First-principles data

bcc Fe (Im-3m), Re on Fe's site | RPBE | local magnetic moment on the solute atom -0.5 Bohr magnetons | defect-induced magnetic moment change ΔM -2.0 Bohr magnetons
face-centered cubic Co, substitutional Re | RPBE | local magnetic moment on the solute atom -0.1 Bohr magnetons | defect-induced magnetic moment change ΔM -2.8 Bohr magnetons